With r²SCAN, we obtain for migration of the lanthanum interstitial in bulk 2H-molybdenum disulphide (q=+3) (remark: r2SCAN's barrier changed by -0.38 eV from the smaller supercell to the larger, so it may not be converged in the cell's size) a migration energy for two-dimensional diffusion in the (0 0 1) plane of 1.73 eV.